Computed values

Within r²SCAN with semicore states, a Zn atom (bonded to 4 O at 1.92 to 2.03 Å) in amorphous gallium-zinc oxide (1:2 Ga:Zn) (pristine, quenched model 6) (remark: such values missed their lab check; a learned potential made the glass) is found to have a QCC C_Q for Zn-67 of 17.7 MHz.

A Zn atom (bonded to 4 O at 1.91 to 2.08 Å) (the lower in coupling of 2 such) in amorphous gallium-zinc oxide (1:1 Ga:Zn) (pristine, quenched model 8) was studied in r²SCAN with semicore states (remark: such values missed their lab check; a learned potential made the glass), where its QCC C_Q for Zn-67 equals -21.1 MHz.

A Zn atom (bonded to 4 O; 2.92 Å from the defect) at an O vacancy holding one H (charge -1; as H on metal; the missing O was bonded to 2 Ga and 1 Zn; nearest metals Ga at 1.6 Å, Zn at 2.0 Å, Ga at 2.9 Å, Zn at 3.0 Å and Zn at 3.3 Å) in amorphous gallium-zinc oxide (1:5 Ga:Zn) was studied in LAK on r²SCAN geometries (remark: such values missed their lab check; a learned potential made the glass; metals trap two of the electrons, and in HSE06 such forms are almost never as stable as charge +1), where its QCC C_Q for Zn-67 equals 48.0 MHz.

A Zn atom (bonded to 4 O; 3.73 Å from the defect) at an O vacancy (charge 0; the missing O was bonded to 1 Ga and 2 Zn; nearest metals Zn at 1.3 Å, Ga at 1.6 Å, Ga at 2.8 Å, Zn at 2.9 Å and Zn at 3.4 Å) in amorphous In-Ga-Zn oxide (In:Ga:Zn = 1:3:6) was studied in HSE06 on r²SCAN geometries (remark: such values missed their lab check; a learned potential made the glass), where its QCC C_Q for Zn-67 equals 32.5 MHz.

Within r²SCAN with semicore states, a Zn atom (bonded to 4 O at 1.93 to 2.01 Å) (the higher in coupling of 2 such) in amorphous indium-zinc oxide (1:5 In:Zn) (pristine, quenched model 4) (remark: such values missed their lab check; a learned potential made the glass) is found to have a QCC C_Q for Zn-67 of 6.5 MHz.

Within LAK on r²SCAN geometries, a Zn atom (bonded to 4 O; 3.99 Å from the defect) at an O vacancy with one H 3.7 Å away (charge -1; as H on metal; the missing O was bonded to 3 In; the metals nearest to the vacant site are In at 1.9 Å, In at 2.0 Å, In at 2.4 Å, In at 2.7 Å and Zn at 4.0 Å) in amorphous indium-zinc oxide (5:1 In:Zn) (remark: such values missed their lab check; a learned potential made the glass; the structure isn't a minimum in HSE06; it may ionize in a larger cell; metals trap two of the electrons, and in HSE06 such forms are almost never as stable as charge +1) is found to have a QCC C_Q for Zn-67 of -18.9 MHz.

A Zn atom (bonded to 4 O; 2.33 Å from the defect) at an O vacancy with one H 2.6 Å away (charge -1; as H on metal; the missing O was bonded to 2 In and 1 Zn; the metals nearest to the vacant site are Zn at 1.7 Å, In at 1.7 Å, In at 1.9 Å, In at 3.2 Å and Zn at 3.7 Å) in amorphous indium-zinc oxide (1:2 In:Zn) was studied in DFT (r2SCAN) (remark: such values missed their lab check; a learned potential made the glass; metals trap two of the electrons, and in HSE06 such forms are almost never as stable as charge +1), where its QCC C_Q for Zn-67 equals -15.8 MHz and its EFG tensor asymmetry equals 0.51.

Within HSE06 on r²SCAN geometries, a Zn atom (bonded to 4 O; 3.38 Å from the defect) at an O vacancy with two H 3.4 and 5.8 Å away (charge +2; as one H on metal and a hydroxyl; the missing O was bonded to 2 Ga and 1 Zn; the metals nearest to the vacant site are Ga at 1.7 Å, Ga at 2.0 Å, Zn at 2.2 Å, Ga at 3.3 Å and Zn at 3.4 Å) in amorphous gallium-zinc oxide (2:1 Ga:Zn) (remark: such values missed their lab check; a learned potential made the glass; includes a lasting rearrangement of the glass) is found to have a QCC C_Q for Zn-67 of 15.2 MHz.

A Zn atom (bonded to 4 O; 2.66 Å from the defect) at an O vacancy holding two H (charge 0; as two H on metals; the missing O was bonded to 4 In; nearest metals In at 2.2 Å, In at 2.3 Å, In at 2.4 Å, In at 2.8 Å and Zn at 3.0 Å) in amorphous In-Ga-Zn-O (In:Ga:Zn = 2:1:3) was studied in LAK on r²SCAN geometries (remark: such values missed their lab check; a learned potential made the glass; the sign means little, as η is near 1), where its QCC C_Q for Zn-67 equals -24.9 MHz.